{"compound": "monoclinic MnF5", "space_group": "No. 4", "method": "r2SCAN+rVV10", "μ_0M_s [T]": 0.32}
{"compound": "CrI2Cl", "space_group": "C2/m", "method": "r2SCAN+U+rVV10", "μ_0M_s [T]": 0.28}
{"compound": "CrGeSe3", "space_group": "R-3", "method": "r2SCAN+rVV10", "μ_0M_s [T]": 0.31}
{"compound": "tetragonal Sr2MnO3Cl", "space_group": "No. 129", "method": "r2SCAN", "μ_0M_s [T]": 0.42, "Fermi-level spin polarization [%]": 100}
{"compound": "Ge2MoF8", "space_group": "P-1", "method": "r2SCAN+U+rVV10", "μ_0M_s [T]": 0.15}
{"compound": "monoclinic NaMnCl5", "space_group": "No. 15", "method": "r2SCAN+U+rVV10", "μ_0M_s [T]": 0.22, "Fermi-level spin polarization [%]": 100}
{"compound": "tetragonal BaCoSi", "space_group": "No. 129", "method": "r2SCAN+rVV10", "μ_0M_s [T]": 0.054, "Fermi-level spin polarization [%]": -44}
{"compound": "trigonal La2Co3", "space_group": "No. 164", "method": "r2SCAN+rVV10", "μ_0M_s [T]": 0.65, "Fermi-level spin polarization [%]": -18}
{"compound": "cubic Ni2AlO4", "space_group": "No. 227", "method": "r2SCAN+U", "μ_0M_s [T]": 0.52, "Fermi-level spin polarization [%]": 100}
{"compound": "MgRhF6", "space_group": "C2/m", "method": "r2SCAN+rVV10", "μ_0M_s [T]": 0.12}
{"compound": "triclinic La4V5Si4O22", "space_group": "No. 2", "method": "r2SCAN+U", "μ_0M_s [T]": 0.25}
{"compound": "rhombohedral Ba2RhIr", "space_group": "No. 160", "method": "r2SCAN+rVV10", "μ_0M_s [T]": 0.13, "Fermi-level spin polarization [%]": -44}
{"compound": "triclinic C10H16Cl4CuN2", "space_group": "No. 1", "method": "r2SCAN+rVV10", "μ_0M_s [T]": 0.033}
{"compound": "rhombohedral Y3N2", "space_group": "No. 166", "method": "r2SCAN+rVV10", "μ_0M_s [T]": 0.022}
{"compound": "monoclinic SrVI4", "space_group": "No. 12", "method": "r2SCAN+U+rVV10", "μ_0M_s [T]": 0.15}
{"compound": "2H-silver nickelate", "space_group": "No. 194", "method": "r2SCAN", "μ_0M_s [T]": 0.26, "Fermi-level spin polarization [%]": 100}
{"compound": "ZnCr3(SO4)6", "space_group": "R3", "method": "r2SCAN", "μ_0M_s [T]": 0.22, "Fermi-level spin polarization [%]": 100}
{"compound": "Zn2NiO4", "space_group": "Imma", "method": "r2SCAN", "μ_0M_s [T]": 0.014, "Fermi-level spin polarization [%]": 41}
{"compound": "Ag3PdBr8", "space_group": "R-3m", "method": "r2SCAN+rVV10", "μ_0M_s [T]": 0.060, "Fermi-level spin polarization [%]": -52}
{"compound": "B2 FeCo", "space_group": "No. 221", "lab value": "saturation magnetisation 2.433 T (wairauite)", "method": "r2SCAN", "μ_0M_s [T]": 2.46, "Fermi-level spin polarization [%]": -18}
{"compound": "monoclinic CoMn4O8", "space_group": "No. 12", "method": "r2SCAN+U", "μ_0M_s [T]": 1.19}
{"compound": "tetragonal SFRO", "space_group": "No. 87", "lab value": "saturation moment per atom 0.27 μB (double perovskite, 4.2 K)", "method": "r2SCAN", "μ_0M_s [T]": 0.29, "Fermi-level spin polarization [%]": -100}
{"compound": "rhombohedral Ba2AgAl", "space_group": "No. 160", "method": "r2SCAN+rVV10", "μ_0M_s [T]": 0.014, "Fermi-level spin polarization [%]": 56}
{"compound": "A-site-ordered perovskite YCu3Mn4O12", "space_group": "Im-3", "lab value": "saturation moment per atom 0.47 μB", "method": "r2SCAN", "μ_0M_s [T]": 0.62, "Fermi-level spin polarization [%]": 100}